Task: estimate the r2SCAN+rVV10 result for SbO2 (R32).
Answer: mass density 6.13 g/cm^3, formation energy with respect to competing phases 213 meV atom⁻¹, cohesive energy E_c 4.19 eV atom⁻¹ and N(E_F) 0.11 per eV per atom
In the lab, SbO2 (cervantite, Pna21) shows a density of 6.5 g/cm³. In the lab, SbO2 (phase not stated) shows a cohesive energy of 4.1853 eV per atom (0 K).

Q: What does DFT (r2SCAN) give for Cr2ZrVO6 (R3)?
A: The enthalpy of formation is -2.73 eV atom⁻¹.